First-principles data

[r2SCAN+D4] TiTe5 [Cmcm, orthorhombic]: magnetization M = 0.00 Bohr magnetons per atom